Formula & Space group & Case & Theory & Remark & Formation energy [eV] \\
\hline
Ti3Al2 & R-3m & neutral C interstitial, 35-atom cell, Ti-rich & DFT (PBEsol) & - & -0.38 \\
WSn3S4Se4 & R3m & neutral S vacancy (next to 3 Sn), 48-atom cell, from the pure elements & MS-B86bl & doubtful: it includes the strain energy of another functional's geometry & -0.56 \\
Cu$_2$NiCo & P3m1, #156 & neutral Ni vacancy, 36-atom supercell, elemental reference states & r2SCAN+rVV10 & doubtful: it includes the strain energy of another functional's geometry & 1.75 \\
Re$_2$SeTe$_3$ & P$\bar{1}$, #2 & neutral Se vacancy, 36-atom supercell, elemental reference states & HSE06 hybrid DFT & doubtful: it includes the strain energy of another functional's geometry & 3.77 \\
ZrAgCsF$_6$ & P312, #149 & neutral O interstitial defect, 27-atom supercell, elemental reference states & SevenNet-l3i5+D3(BJ) (machine-learned potential) & - & 1.69 \\
CaFe4Sb12 & Im-3 & neutral Sb vacancy, 34-atom cell, from the pure elements & MACE-MPA-0 (machine-learned potential) & - & 2.25 \\
YPdAuIn & F-43m & neutral Y-on-In antisite, 32-atom cell, from the pure elements & r2SCAN meta-GGA & - & -0.28 \\
Sn$_2$InNi$_9$ & P4/mmm, #123 & neutral In vacancy, 48-atom supercell, elemental reference states & PET-OMat-S (machine-learned potential) & - & 2.76 \\